When N at a vacancy trap on the Al sublattice of PtAl₂ (No. 225) (N next to 4 Al, one Pt atom moved from its own site to a site of Al) is calculated with RPBE on rescaled r2SCAN geometries (remark: not checked against measurements; the lowest interstitial has a host atom off its site, which may take a high barrier to reach; in the undisturbed crystal it would dissolve less, bind to vacancies much more strongly and perhaps move faster; a site further from the vacancy may bind it more), the interstitial N–vacancy binding energy without zero-point correction (positive = attractive) is 0.16 eV and the energy released when the vacancy captures an interstitial N atom (positive if exothermic, with r²SCAN zero-point correction) is 0.16 eV.